First-principles data

Crystal	Symmetry	System	Functional	Remark	Calculated E_gap [eV]	measured
tetragonal SnCdAg₂Te₄	I-42m	-	M11	-	4.51	-
tetragonal AlSnIr₂Fe₂Ti₂	P-4m2	-3% strain along the [110] axis, no transverse cell relaxation	HISS	-	0.00	-
FeCo2PtN	P4/mmm	at 12 GPa	HSE12s	-	0.00	-
hexagonal Ga₂NiHf₆	P-62m	-1.5% strain along the [0001] axis, no transverse cell relaxation	r2SCAN	-	0.00	-
tetragonal Bi₄CaO₆Br₂	I4/mmm	-	HSE06+D3(BJ)	doubtful	0.60	-
rhombohedral Zn₃Be₂Se₃Te₂	R3m	at 1 gigapascals	evGW0@PBEsol	-	2.11	-
cubic AuRuP	F-43m	-	HSE06	-	0.00	-
monoclinic Nb₂PdS₆	C2/m	uniaxial strain ∥ [010]: -2%	rev-vdW-DF2	-	0.00	-
rhombohedral Ga₄Pd₂Sc	R-3m	uniaxial strain ∥ [11-20]: +1%	vdW-DF-C09	-	0.00	-
zinc-blende GaN	F-43m	-1.6% uniaxial strain along [110]	CAM-B3LYP	-	6.08	unstrained GaN (cubic, F-43m): band gap = 3.3 eV
cubic Pt₇Zr	Fm-3m	-	MN12-SX	-	0.00	-
C26H26Br2N2O3	P-1	-	HISS+SOC	-	1.74	-
tetragonal AgPd₈	I4/mmm	biaxially strained by +3.6% in the (001) plane	LDA	-	0.00	-
rhombohedral CB₄Cl₆O	R3m	shear strain of +3% between the [0001] and [11-20] directions	DD-RSH-CAM	-	7.73	-
hexagonal strontium nickelate	P6₃mc	-	HSEsol	-	2.86	-
rhombohedral cobalt metagermanate	R32	-	PBEsol+DMFT	-	2.60	-
rhombohedral InCu₂TlCl₆	R-3	uniaxial strain ∥ [11-20]: -0.75%	GW (G0W0 from r2SCAN)	-	2.75	-
triclinic C₂ClNO	P-1	-	PBEsol+D3(BJ)	-	2.76	-
y-yttrium disilicate	-	-	PBEsol	-	5.18	-
cubic YCa₂SbO₆	Fm-3m	-	GW (G0W0 from r2SCAN)	-	5.27	-
rhombohedral Sn₃CdS₃Se	R3m	-	PBEsol	doubtful: the gap is so narrow that the bands may be crossed or inverted	0.05	-
triclinic Mg₂STe	P1	-	HSE06	-	2.69	-
trigonal Pt₂TiS₅Se	P3m1	-	HSE06+D3(BJ)	-	0.60	-
triclinic InHgBr₄	P-1	fixed HgGaBr₄ cell	HSE06+D3(BJ)	-	3.20	-